First-principles data

Task: estimate the the Wannier-Mott model (on r²SCAN's masses and permittivity) result for trigonal AlSeBr [P3m1].
Answer: excitonic binding energy EB from the Mott–Wannier model 0.156 eV and Wannier-Mott exciton radius 11.2 Å

Task: estimate the the Wannier-Mott model (on r²SCAN's masses and permittivity) result for orthorhombic GaSeBr [Pnnm].
Answer: excitonic binding energy EB from the Mott–Wannier model 0.123 eV and Wannier-Mott exciton radius 11.6 Å

Q: What does the Wannier-Mott model (on r²SCAN's masses and permittivity) give for calcite-type ScBO3?
A: The excitonic binding energy EB from the Mott–Wannier model is 0.828 eV and the Wannier-Mott exciton radius is 2.4 Å.

Q: What does the Wannier-Mott model (on r²SCAN's masses and permittivity) give for InSeBr [P21/c]?
A: The excitonic binding energy EB from the Mott–Wannier model is 0.097 eV and the Wannier-Mott exciton radius is 13.6 Å.